Computed values

At the r2SCAN level, Ag6Pd (R-3m) (under an applied pressure of 10 GPa) shows an atomic volume of 15.8 A^3/atom.
According to r2SCAN+D3(BJ), Pt3SnZrSe10 (P3m1) (+0.8% (0001) biaxial strain) has a density of states within about 0.4 eV of the Fermi energy of 0.152 states/eV per atom, an E_strain of 1.482 meV/atom and a half-trace of the in-plane stress tensor (compression negative) of 1.298 GPa.
According to LDA, FeB (Pnma) (spins up-up-down-down) has a calculated band gap of 0.00 eV. As measured, FeB (Pnma) has a band gap of 0 eV (a metal, no gap).
At the r2SCAN level, In4Ni (I4/mmm) shows a heat of formation of -0.01 eV per atom.
At the mBEEF level, Ba2GeTe3 (P-3m1) shows an effective mass of electrons of 0.30 mₑ.
According to LDA, Y4CNS2 (P2/m) (-0.8% (001) biaxial strain) has a density of states within about 0.2 eV of the Fermi energy of 0.221 states/eV per atom.
At the HISS level, AlNi2V (P4/mmm) (+2% (001) biaxial strain) shows a density of states within about 0.2 eV of the Fermi energy of 0.501 states/eV per atom, a mean Fermi velocity ⟨v_F⟩ of 4.446 10⁵ m/s, an E_strain of 8.396 meV/atom and a half-trace of the in-plane stress tensor (compression negative) of 5.763 GPa.
According to PBEsol, PtCo3Al4 (P4/mmm) (-0.75% uniaxial strain along [110]) has a calculated band gap of 0.00 eV.
At the r2SCAN+D3(BJ) level, Pt3SSe5 (P31m) (under uniaxial strain of +1% in the [11-20] direction) shows an E_strain of 0.869 meV/atom and a uniaxial stress (tension positive) of 1.345 GPa.
According to rVV10, C16H10ZnN4O2 (P-1) has a calculated density of 1.807 g/cm^3 and a mean nearest-neighbour distance of 1.204 Å.
At the LMBJ level, ordered NaIn0.5Ga0.5Te2 (Amm2) shows an effective mass of electrons of 0.26 mₑ.
According to optB86b-vdW, ZrTaSe2Te2 (P-3m1) has a density of states within about 0.2 eV of the Fermi energy of 0.489 states/eV per atom.
At the HSE06 level, ordered BeSn0.5Ge0.5P0.5As1.5 (P1) (under an applied pressure of 1.5 GPa) shows a calculated band gap of 1.32 eV.
According to MACE-MPA-0 (machine-learned potential), Ba2ScTaO6 (P4/mmm) has a lowest Γ-point phonon frequency excluding acoustic modes (imaginary reported as negative) of -106.8 1/cm.
According to LDA (VWN), Pd2Sn3Pb (Pn-3m) (remark: doubtful) has a density of states within about 0.4 eV of the Fermi energy of 0.402 states/eV per atom.
According to HSE12s, Sc3Ag2Hg (P4/mmm) has an atomic volume of 20.8 A^3/atom.
At the HSE06+D3 level, Al2SeSCl2 (Pm) (under uniaxial strain of +1.2% in the [010] direction) shows a d_max from S to its first coordination shell of 2.323 Å and an average transverse strain of -0.261 %.
According to PBEsol, Ga2Ti6C (Fm-3m) has a heat of formation of -0.50 eV per atom.
According to PBEsol, Pd2Cr (Cmcm) (remark: not the ground state) has an atomic volume of 14.1 A^3/atom.
According to evGW@r2SCAN, Hg3ZnSTe3 (R3m) (+3.6% shear strain between [11-20] and [0001]) has a calculated band gap of 0.39 eV.
According to rev-vdW-DF2, MoSnS4 (Pmma) (-0.8% (010) biaxial strain) has a d_max from S to its first coordination shell of 2.676 Å and a strain along the (010) plane normal of 0.362 %.
According to PET-OMAD-S (machine-learned potential), Ba4N2S (Fd-3m) has a heat of formation of -0.88 eV per atom.
At the PBEsol level, sodium monouranate (Pbam) shows a static ε_r of 10.8.
According to GFN1-xTB (tight binding), Rh8Mo (I4/mmm) (-1% (001) biaxial strain) has an E_strain of 2.407 meV/atom and a half-trace of the in-plane stress tensor (compression negative) of -2.629 GPa.